Formula, Space group, Case, Theory, Computed max. energy gap near E_F [eV], Computed gap between the highest occupied and lowest unoccupied levels [eV]
ZnGa2SnO6, P-3m1, "neutral Sn-on-Ga antisite, 40-atom cell", HSE06, 0.992, 0.000
tetragonal KBrF4, I4/mcm, -, GW (G0W0 from r²SCAN), 7.813, 7.813